First-principles data

HSE06 hybrid DFT predicts that cubic LuAg$_2$Al intermetallic [Fm-3m, no. 225] has a calculated bandgap energy of 0.0 eV. DFT (PBEsol) gives Cs2PbSe2O8 [R-3m] a calculated bandgap energy of 3.4 eV. HSE06 hybrid DFT predicts that trigonal Mg$_5$ZnS$_2$Te$_4$ [P3m1, no. 156] has a calculated bandgap energy of 2.5 eV. HSE06 hybrid DFT gives tetragonal CaTi$_2$Ir$_2$ intermetallic [I4/mmm, no. 139] (at a pressure of 5 GPa) a calculated bandgap energy of 0.0 eV. BEEF-vdW predicts that orthorhombic indium aluminum telluride InAlTe$_3$ [Cmc2$_1$, no. 36] has a calculated bandgap energy of 0.5 eV. HSE06 hybrid DFT predicts that rhombohedral ordered Mg$_{0.4}$Zn$_{0.6}$S$_{0.8}$Te$_{0.2}$ [R3m, no. 160] (under biaxial strain of +1.5% in the (0001) plane) has a calculated bandgap energy of 1.2 eV. LAK gives hexagonal V$_2$CPb [P6$_3$/mmc, no. 194] (cell parameters taken from V$_2$CSn) a calculated bandgap energy of 0.0 eV. HSE06 hybrid DFT predicts that rhombohedral ordered Cd$_{0.5}$Hg$_{0.25}$Zn$_{0.25}$S [R3m, no. 160] (+1% strain applied along the [1-100] axis) has a calculated bandgap energy of 1.5 eV.